Calculated properties

When a Zn atom (neighbours O at 1.95, 1.95, 2.03 and 2.06 Å; nearest metal Ga at 2.72 Å; 4.51 Å from the defect) at interstitial H (charge 0; as H on metal; nearest metals Zn at 1.7 Å, Zn at 1.8 Å, Zn at 3.0 Å, Zn at 3.2 Å and Zn at 3.3 Å) in amorphous Ga-Zn oxide (Ga:Zn = 1:5) is calculated with LAK on r²SCAN geometries (remark: a learned potential made the glass; this form is never the stable one in HSE06), the integrated s spin density within the atom's PAW sphere is -0.001 electrons, the n_p↑ − n_p↓ within the atomic PAW sphere is -0.001 electrons and the l = 2 spin population in the atom's PAW augmentation sphere is 0.004 electrons.

When an O atom (neighbours Ga at 1.91 Å (which has 3 O), Zn at 1.99 Å (4 O), Zn at 2.06 Å (5 O), Zn at 2.12 Å (5 O); 2.01 Å from the defect) at an O vacancy (charge +1; the missing O was bonded to 2 In and 1 Ga; nearest metals Ga at 1.3 Å, In at 2.3 Å, In at 3.0 Å, Zn at 3.1 Å and Zn at 3.6 Å) in a-InGaZnO4 obtained at a quenching rate of 270 K ps⁻¹ is calculated with HSE06 on r²SCAN geometries (remark: a learned potential made the glass; it may ionize in a larger cell; this form is never the stable one in HSE06), the integrated s spin density within the atom's PAW sphere is 0.009 electrons and the n_p↑ − n_p↓ within the atomic PAW sphere is 0.061 electrons.

When an O atom (neighbours Ga at 1.82 Å (which has 4 O), Ga at 1.89 Å (4 O), In at 2.31 Å (4 O); 2.71 Å from the defect) at an O vacancy (charge +1; the missing O was bonded to 1 In and 2 Ga; nearest metals In at 1.2 Å, Ga at 2.6 Å, Ga at 3.1 Å, Ga at 3.3 Å and Zn at 3.4 Å) in a-In–Ga–Zn–O with cation ratio In:Ga:Zn = 1:4:1 is calculated with HSE06 on r²SCAN geometries (remark: a learned potential made the glass; this form is never the stable one in HSE06), the integrated s spin density within the atom's PAW sphere is 0.011 electrons and the n_p↑ − n_p↓ within the atomic PAW sphere is 0.056 electrons.

We ran HSE06 on r²SCAN geometries on an In atom (neighbours O at 2.09, 2.10, 2.16, 2.17 and 2.17 Å; nearest metal In at 3.22 Å; 2.23 Å from the defect) at an O vacancy (charge +1; the missing O was bonded to 2 In and 1 Ga; nearest metals Ga at 1.9 Å, In at 2.2 Å, In at 2.6 Å, In at 3.5 Å and In at 3.7 Å) in amorphous In-Ga-Zn oxide (In:Ga:Zn = 3:1:1) (remark: a learned potential made the glass; it may ionize in a larger cell; this form is never the stable one in HSE06) and found that its integrated s spin density within the atom's PAW sphere is 0.009 electrons, its n_p↑ − n_p↓ within the atomic PAW sphere is 0.006 electrons and its l = 2 spin population in the atom's PAW augmentation sphere is 0.004 electrons.

We ran LAK on r²SCAN geometries on a Zn atom (neighbours O at 1.93, 1.95, 1.96 and 1.99 Å; nearest metal Zn at 2.99 Å; 4.02 Å from the defect) at interstitial H (charge 0; as H on metal; nearest metals Zn at 1.8 Å, Ga at 2.6 Å, Zn at 2.8 Å, In at 2.8 Å and In at 3.1 Å) in amorphous In-Ga-Zn oxide (In:Ga:Zn = 4:2:3) (remark: a learned potential made the glass; the structure isn't a minimum in HSE06; this form is never the stable one in HSE06) and found that its integrated s spin density within the atom's PAW sphere is 0.000 electrons, its n_p↑ − n_p↓ within the atomic PAW sphere is 0.003 electrons and its l = 2 spin population in the atom's PAW augmentation sphere is 0.007 electrons.

We ran DFT (r2SCAN) on an O atom (neighbours Ga at 1.84 Å (which has 3 O), Ga at 1.93 Å (5 O), Zn at 2.09 Å (4 O); 3.57 Å from the defect) at an O vacancy (charge +1; the missing O was bonded to 2 Ga and 2 Zn; nearest metals Ga at 2.2 Å, Ga at 2.3 Å, Zn at 2.4 Å, Zn at 2.6 Å and Ga at 3.5 Å) in amorphous Ga-Zn oxide (Ga:Zn = 2:1) (remark: a learned potential made the glass; this form is never the stable one in HSE06) and found that its integrated s spin density within the atom's PAW sphere is 0.006 electrons and its n_p↑ − n_p↓ within the atomic PAW sphere is 0.102 electrons.

We ran DFT (r2SCAN) on a Zn atom (neighbours O at 1.94, 1.95, 1.98 and 2.17 Å; nearest metal Ga at 3.01 Å; 5.29 Å from the defect) at an O vacancy holding one H (charge 0; as H on metal; the missing O was bonded to 2 Ga and 1 Zn; nearest metals Zn at 1.9 Å, Ga at 2.0 Å, Ga at 2.0 Å, Zn at 2.5 Å and Ga at 3.3 Å) in amorphous gallium zinc oxide with an atomic Ga:Zn ratio of 1:2 (remark: a learned potential made the glass; it may ionize in a larger cell; this form is never the stable one in HSE06) and found that its integrated s spin density within the atom's PAW sphere is 0.007 electrons, its n_p↑ − n_p↓ within the atomic PAW sphere is 0.003 electrons and its l = 2 spin population in the atom's PAW augmentation sphere is 0.003 electrons.

We ran DFT (r2SCAN) on a Ga atom (neighbours O at 1.81, 1.87, 1.90 and 1.92 Å; nearest metal Ga at 3.08 Å; 4.01 Å from the defect) at an O vacancy (charge +1; the missing O was bonded to 3 Ga; nearest metals Ga at 1.8 Å, Ga at 1.9 Å, Ga at 2.9 Å, Zn at 3.7 Å and Ga at 3.7 Å) in amorphous gallium zinc oxide with an atomic Ga:Zn ratio of 5:1 (remark: a learned potential made the glass; this form is never the stable one in HSE06) and found that its integrated s spin density within the atom's PAW sphere is 0.013 electrons, its n_p↑ − n_p↓ within the atomic PAW sphere is 0.010 electrons and its l = 2 spin population in the atom's PAW augmentation sphere is 0.000 electrons.

When a Ga atom (neighbours O at 1.81, 1.84 and 1.85 Å; nearest metal In at 2.83 Å; 1.6 Å from the defect) at an O vacancy (charge +1; the missing O was bonded to 2 In and 1 Ga; nearest metals Ga at 1.6 Å, In at 2.0 Å, Zn at 3.2 Å, Zn at 3.3 Å and In at 3.3 Å) in a-In–Ga–Zn–O with cation ratio In:Ga:Zn = 5:1:6 is calculated with LAK on r²SCAN geometries (remark: a learned potential made the glass; this form is never the stable one in HSE06), the integrated s spin density within the atom's PAW sphere is 0.037 electrons, the n_p↑ − n_p↓ within the atomic PAW sphere is 0.078 electrons and the l = 2 spin population in the atom's PAW augmentation sphere is 0.016 electrons.

We ran LAK on r²SCAN geometries on a Zn atom (neighbours O at 1.97, 2.02 and 2.03 Å; nearest metal Zn at 2.79 Å; 1.73 Å from the defect) with the most spin in its sphere at an O vacancy (charge +1; the missing O was bonded to 1 In and 2 Zn; nearest metals Zn at 1.7 Å, Zn at 2.0 Å, In at 2.4 Å, In at 3.4 Å and Zn at 3.6 Å) in amorphous indium zinc oxide with an atomic In:Zn ratio of 1:1 (remark: a learned potential made the glass; the structure isn't a minimum in HSE06; it may ionize in a larger cell; this form is never the stable one in HSE06) and found that its integrated s spin density within the atom's PAW sphere is 0.088 electrons, its n_p↑ − n_p↓ within the atomic PAW sphere is 0.067 electrons and its l = 2 spin population in the atom's PAW augmentation sphere is -0.007 electrons.

When a Zn atom (neighbours O at 1.92, 1.95, 2.01 and 2.10 Å; H at 1.74 Å; nearest metal Zn at 2.64 Å; 1.74 Å from the defect) at interstitial H (charge 0; as H on metal; nearest metals Zn at 1.6 Å, Zn at 1.7 Å, Zn at 1.9 Å, Zn at 3.2 Å and Zn at 3.2 Å) in a-In–Ga–Zn–O with cation ratio In:Ga:Zn = 2:1:3 is calculated with HSE06 on r²SCAN geometries (remark: a learned potential made the glass; the structure isn't a minimum in HSE06; this form is never the stable one in HSE06), the integrated s spin density within the atom's PAW sphere is -0.013 electrons, the n_p↑ − n_p↓ within the atomic PAW sphere is -0.010 electrons and the l = 2 spin population in the atom's PAW augmentation sphere is 0.067 electrons.

When an In atom (neighbours O at 2.12, 2.13, 2.14, 2.15 and 2.31 Å; nearest metal In at 3.43 Å; 4.74 Å from the defect) at an O vacancy (charge +1; the missing O was bonded to 1 In and 2 Ga; nearest metals In at 1.5 Å, Ga at 1.8 Å, Ga at 3.5 Å, Ga at 3.5 Å and In at 3.5 Å) in amorphous indium gallium oxide with an atomic In:Ga ratio of 1:1 is calculated with LAK on r²SCAN geometries (remark: a learned potential made the glass; this form is never the stable one in HSE06), the integrated s spin density within the atom's PAW sphere is 0.002 electrons, the n_p↑ − n_p↓ within the atomic PAW sphere is 0.001 electrons and the l = 2 spin population in the atom's PAW augmentation sphere is 0.001 electrons.

When an O atom (neighbours Ga at 1.79 Å (which has 4 O), Ga at 1.86 Å (3 O), Ga at 1.89 Å (4 O); 2.98 Å from the defect) at an O vacancy (charge +1; the missing O was bonded to 3 Ga; nearest metals Ga at 1.8 Å, Ga at 2.1 Å, Ga at 3.0 Å, Ga at 3.2 Å and Ga at 3.3 Å) in Ga2O3 with an amorphous structure is calculated with HSE06 on r²SCAN geometries (remark: a learned potential made the glass; this form is never the stable one in HSE06), the integrated s spin density within the atom's PAW sphere is 0.005 electrons and the n_p↑ − n_p↓ within the atomic PAW sphere is 0.036 electrons.

When an O atom (neighbours Ga at 1.84 Å (which has 4 O), Ga at 1.84 Å (4 O), Zn at 2.03 Å (4 O); 2.49 Å from the defect) at interstitial H (charge 0; as H on metal; nearest metals Zn at 1.7 Å, Zn at 1.8 Å, Ga at 3.2 Å, Ga at 3.3 Å and Ga at 3.3 Å) in amorphous gallium zinc oxide with an atomic Ga:Zn ratio of 1:1 is calculated with HSE06 on r²SCAN geometries (remark: a learned potential made the glass; the structure isn't a minimum in HSE06; this form is never the stable one in HSE06), the integrated s spin density within the atom's PAW sphere is 0.004 electrons and the n_p↑ − n_p↓ within the atomic PAW sphere is 0.062 electrons.

When an In atom (neighbours O at 2.09, 2.12, 2.19, 2.20, 2.33 and 2.38 Å; nearest metal Ga at 3.26 Å; 6.25 Å from the defect) at an O vacancy holding one H (charge 0; as H on metal; the missing O was bonded to 1 In and 2 Ga; nearest metals Ga at 1.6 Å, Ga at 1.7 Å, In at 2.9 Å, Ga at 3.1 Å and Ga at 3.2 Å) in amorphous indium gallium oxide with an atomic In:Ga ratio of 1:2 is calculated with DFT (r2SCAN) (remark: a learned potential made the glass; this form is never the stable one in HSE06), the integrated s spin density within the atom's PAW sphere is 0.002 electrons, the n_p↑ − n_p↓ within the atomic PAW sphere is 0.002 electrons and the l = 2 spin population in the atom's PAW augmentation sphere is 0.001 electrons.

We ran HSE06 on r²SCAN geometries on an In atom (neighbours O at 2.09, 2.10, 2.13, 2.15 and 2.32 Å; nearest metal Zn at 2.90 Å; 4.39 Å from the defect) at interstitial H (charge 0; as H on metal; nearest metals Zn at 1.7 Å, Zn at 2.2 Å, Zn at 2.6 Å, In at 2.6 Å and Zn at 2.6 Å) in amorphous indium zinc oxide with an atomic In:Zn ratio of 1:5 (remark: a learned potential made the glass; this form is never the stable one in HSE06) and found that its integrated s spin density within the atom's PAW sphere is 0.002 electrons, its n_p↑ − n_p↓ within the atomic PAW sphere is 0.003 electrons and its l = 2 spin population in the atom's PAW augmentation sphere is 0.001 electrons.

We ran LAK on r²SCAN geometries on an In atom (neighbours O at 2.06, 2.08, 2.11, 2.15 and 2.44 Å; nearest metal In at 3.26 Å; 5.48 Å from the defect) at an O vacancy holding one H (charge 0; as H on metal; the missing O was bonded to 2 In and 1 Ga; nearest metals Ga at 1.9 Å, In at 2.2 Å, In at 2.3 Å, In at 3.4 Å and In at 3.5 Å) in amorphous In-Ga oxide (In:Ga = 2:1) (remark: a learned potential made the glass; this form is never the stable one in HSE06) and found that its integrated s spin density within the atom's PAW sphere is 0.002 electrons, its n_p↑ − n_p↓ within the atomic PAW sphere is 0.000 electrons and its l = 2 spin population in the atom's PAW augmentation sphere is 0.000 electrons.

We ran HSE06 on r²SCAN geometries on a Ga atom (neighbours O at 1.82, 1.93, 1.95, 1.99 and 2.02 Å; nearest metal Zn at 2.82 Å; 6.59 Å from the defect) at interstitial H (charge 0; as H on metal; nearest metals Ga at 1.8 Å, In at 2.0 Å, Zn at 2.4 Å, In at 2.5 Å and Ga at 2.8 Å) in amorphous In-Ga-Zn oxide (In:Ga:Zn = 3:2:1) (remark: a learned potential made the glass; the structure isn't a minimum in HSE06; this form is never the stable one in HSE06) and found that its integrated s spin density within the atom's PAW sphere is -0.002 electrons, its n_p↑ − n_p↓ within the atomic PAW sphere is -0.003 electrons and its l = 2 spin population in the atom's PAW augmentation sphere is 0.000 electrons.

We ran LAK on r²SCAN geometries on a Zn atom (neighbours O at 1.94, 1.94, 2.02 and 2.27 Å; nearest metal Ga at 3.01 Å; 4.87 Å from the defect) at an O vacancy (charge +1; the missing O was bonded to 1 Ga and 2 Zn; nearest metals Zn at 1.6 Å, Ga at 1.8 Å, Zn at 2.4 Å, Zn at 2.6 Å and Ga at 2.8 Å) in a-In–Ga–Zn–O with cation ratio In:Ga:Zn = 1:3:6 (remark: a learned potential made the glass; this form is never the stable one in HSE06) and found that its integrated s spin density within the atom's PAW sphere is 0.002 electrons, its n_p↑ − n_p↓ within the atomic PAW sphere is 0.002 electrons and its l = 2 spin population in the atom's PAW augmentation sphere is 0.003 electrons.

We ran HSE06 on r²SCAN geometries on an O atom (neighbours Zn at 1.98 Å (which has 5 O), Zn at 2.07 Å (4 O), Zn at 2.09 Å (5 O), In at 2.20 Å (5 O); 2.34 Å from the defect) with the most spin in its sphere at an O vacancy holding two H (charge +1; as two H on metals; the missing O was bonded to 3 In; nearest metals In at 2.1 Å, In at 2.1 Å, In at 2.2 Å, Zn at 3.3 Å and Zn at 3.4 Å) in amorphous In-Zn oxide (In:Zn = 5:1) (remark: a learned potential made the glass; the structure isn't a minimum in HSE06; this form is never the stable one in HSE06) and found that its integrated s spin density within the atom's PAW sphere is 0.007 electrons and its n_p↑ − n_p↓ within the atomic PAW sphere is 0.227 electrons.

We ran DFT (r2SCAN) on an In atom (neighbours O at 2.10, 2.10, 2.12, 2.21 and 2.27 Å; nearest metal Zn at 3.26 Å; 2.6 Å from the defect) at an O vacancy (charge +1; the missing O was bonded to 2 In and 2 Zn; nearest metals In at 1.8 Å, Zn at 2.3 Å, In at 2.6 Å, Zn at 3.2 Å and Zn at 3.3 Å) in amorphous indium zinc oxide with an atomic In:Zn ratio of 1:3 (remark: a learned potential made the glass; it may ionize in a larger cell; this form is never the stable one in HSE06) and found that its integrated s spin density within the atom's PAW sphere is 0.003 electrons, its n_p↑ − n_p↓ within the atomic PAW sphere is 0.002 electrons and its l = 2 spin population in the atom's PAW augmentation sphere is 0.003 electrons.

We ran DFT (r2SCAN) on an O atom (neighbours Zn at 1.89 Å (which has 3 O), Zn at 1.95 Å (4 O), In at 2.14 Å (5 O); 3.33 Å from the defect) at an O vacancy (charge +1; the missing O was bonded to 1 In, 1 Ga and 2 Zn; nearest metals Zn at 1.8 Å, Zn at 2.1 Å, In at 2.1 Å, Ga at 2.4 Å and Zn at 3.5 Å) in a-In–Ga–Zn–O with cation ratio In:Ga:Zn = 1:1:2 (remark: a learned potential made the glass; it may ionize in a larger cell; this form is never the stable one in HSE06) and found that its integrated s spin density within the atom's PAW sphere is 0.005 electrons and its n_p↑ − n_p↓ within the atomic PAW sphere is 0.049 electrons.

When an In atom (neighbours O at 2.07, 2.10, 2.11 and 2.33 Å; nearest metal In at 3.09 Å; 2.16 Å from the defect) at an O vacancy holding one H (charge 0; as H on metal; the missing O was bonded to 4 In; nearest metals In at 2.0 Å, In at 2.2 Å, In at 2.2 Å, In at 2.7 Å and Zn at 3.6 Å) in amorphous In-Zn oxide (In:Zn = 2:1) is calculated with DFT (r2SCAN) (remark: a learned potential made the glass; it may ionize in a larger cell; this form is never the stable one in HSE06), the integrated s spin density within the atom's PAW sphere is 0.039 electrons, the n_p↑ − n_p↓ within the atomic PAW sphere is 0.034 electrons and the l = 2 spin population in the atom's PAW augmentation sphere is 0.007 electrons.

We ran LAK on r²SCAN geometries on an In atom (neighbours O at 2.12, 2.16, 2.17, 2.22, 2.24 and 2.27 Å; nearest metal Zn at 3.23 Å; 4.0 Å from the defect) at interstitial H (charge 0; as H on metal; nearest metals Zn at 1.9 Å, In at 2.0 Å, Ga at 2.6 Å, In at 2.9 Å and Zn at 3.0 Å) in a-In–Ga–Zn–O with cation ratio In:Ga:Zn = 3:1:2 (remark: a learned potential made the glass; the structure isn't a minimum in HSE06; this form is never the stable one in HSE06) and found that its integrated s spin density within the atom's PAW sphere is -0.002 electrons, its n_p↑ − n_p↓ within the atomic PAW sphere is -0.001 electrons and its l = 2 spin population in the atom's PAW augmentation sphere is 0.000 electrons.

We ran DFT (r2SCAN) on an O atom (neighbours Ga at 1.85 Å (which has 3 O), Ga at 1.93 Å (5 O), Ga at 2.04 Å (6 O); 3.45 Å from the defect) at interstitial H (charge 0; as a hydroxyl; nearest metals Ga at 2.1 Å, Ga at 2.4 Å, In at 2.7 Å, Ga at 2.7 Å and Ga at 3.3 Å) in amorphous indium gallium oxide with an atomic In:Ga ratio of 1:5 (remark: a learned potential made the glass; this form is never the stable one in HSE06) and found that its integrated s spin density within the atom's PAW sphere is 0.006 electrons and its n_p↑ − n_p↓ within the atomic PAW sphere is 0.057 electrons.

We ran HSE06 on r²SCAN geometries on an In atom (neighbours O at 2.04, 2.11, 2.16 and 2.29 Å; nearest metal Zn at 2.83 Å; 2.13 Å from the defect) with the most spin in its sphere at an O vacancy (charge +1; the missing O was bonded to 4 In; nearest metals In at 1.9 Å, In at 2.1 Å, In at 2.5 Å, Zn at 2.9 Å and In at 2.9 Å) in amorphous indium zinc oxide with an atomic In:Zn ratio of 1:2 (remark: a learned potential made the glass; it may ionize in a larger cell; this form is never the stable one in HSE06) and found that its integrated s spin density within the atom's PAW sphere is 0.072 electrons, its n_p↑ − n_p↓ within the atomic PAW sphere is 0.051 electrons and its l = 2 spin population in the atom's PAW augmentation sphere is 0.010 electrons.

We ran LAK on r²SCAN geometries on an O atom (neighbours Ga at 1.87 Å (which has 3 O), Ga at 1.88 Å (5 O), Zn at 2.26 Å (5 O), Zn at 2.37 Å (5 O); 2.94 Å from the defect) at an O vacancy holding one H (charge 0; as H on metal; the missing O was bonded to 1 In and 2 Ga; nearest metals Ga at 1.6 Å, Ga at 1.9 Å, In at 2.5 Å, Zn at 3.3 Å and In at 3.5 Å) in a-In–Ga–Zn–O with cation ratio In:Ga:Zn = 1:3:2 (remark: a learned potential made the glass; it may ionize in a larger cell; this form is never the stable one in HSE06) and found that its integrated s spin density within the atom's PAW sphere is 0.008 electrons and its n_p↑ − n_p↓ within the atomic PAW sphere is 0.041 electrons.

We ran LAK on r²SCAN geometries on an In atom (neighbours O at 2.05, 2.08, 2.11, 2.17 and 2.26 Å; nearest metal Zn at 3.23 Å; 4.68 Å from the defect) at an O vacancy (charge +1; the missing O was bonded to 1 In, 1 Ga and 1 Zn; nearest metals Ga at 1.6 Å, Zn at 1.7 Å, In at 2.3 Å, Zn at 3.4 Å and In at 3.5 Å) in a-In–Ga–Zn–O with cation ratio In:Ga:Zn = 5:1:3 (remark: a learned potential made the glass; it may ionize in a larger cell; this form is never the stable one in HSE06) and found that its integrated s spin density within the atom's PAW sphere is 0.003 electrons, its n_p↑ − n_p↓ within the atomic PAW sphere is 0.004 electrons and its l = 2 spin population in the atom's PAW augmentation sphere is 0.001 electrons.

We ran LAK on r²SCAN geometries on an In atom (neighbours O at 2.06, 2.12, 2.17, 2.20, 2.35 and 2.43 Å; nearest metal In at 3.25 Å; 5.93 Å from the defect) at an O vacancy holding one H (charge 0; as H on metal; the missing O was bonded to 4 In; nearest metals In at 1.9 Å, In at 2.3 Å, Zn at 2.6 Å, In at 2.8 Å and In at 2.9 Å) in amorphous In-Ga-Zn oxide (In:Ga:Zn = 10:1:1) (remark: a learned potential made the glass; it may ionize in a larger cell; this form is never the stable one in HSE06) and found that its integrated s spin density within the atom's PAW sphere is 0.003 electrons, its n_p↑ − n_p↓ within the atomic PAW sphere is 0.002 electrons and its l = 2 spin population in the atom's PAW augmentation sphere is 0.001 electrons.